Computed values

Compound, Space group, System, Functional, Longest O–neighbour distance in the first coordination sphere [Å]
monoclinic C2H4O2SSe, Pc, -3% [010] uniaxial strain, HSE06+D3, 1.432